First-principles data

According to r2SCAN+rVV10, ordered W₀.₇₅Mo₀.₂₅Te₂ (P6̄m2, #187) has an electric field gradient (EFG) Vzz at molybdenum nuclei of -7.12 ×10²¹ V/m², an EFG asymmetry (Mo) of 0.00, a magnitude of CQ(Mo) of 3.79 MHz and a highest zero-field quadrupole resonance frequency of the Mo nuclei of 1.14 MHz. At the r2SCAN+rVV10 level, CsLuFeSe₃ (P2₁/m, #11) shows an electric field gradient (EFG) Vzz at cesium nuclei of -7.98 ×10²¹ V/m², an EFG asymmetry (Cs) of 0.62, a magnitude of CQ(Cs) of 0.662 MHz, a highest zero-field quadrupole resonance frequency of the Cs nuclei of 0.136 MHz, an electric field gradient (EFG) Vzz at lutetium nuclei of 3.54 ×10²¹ V/m² and an EFG asymmetry (Lu) of 0.30. According to r2SCAN, TiSn₂ (Fddd, #70) has an electric field gradient (EFG) Vzz at titanium nuclei of -4.55 ×10²¹ V/m², an EFG asymmetry (Ti) of 0.07, a magnitude of CQ(Ti) of 27.2 MHz and a highest zero-field quadrupole resonance frequency of the Ti nuclei of 5.82 MHz. According to r2SCAN, SrZn₂InSn (I4mm, #107) has an electric field gradient (EFG) Vzz at strontium nuclei of 1.91 ×10²¹ V/m², an EFG asymmetry (Sr) of 0.00, a magnitude of CQ(Sr) of 14.1 MHz, a highest zero-field quadrupole resonance frequency of the Sr nuclei of 2.34 MHz, an electric field gradient (EFG) Vzz at zinc nuclei of -3.21 ×10²¹ V/m² and an EFG asymmetry (Zn) of 0.03.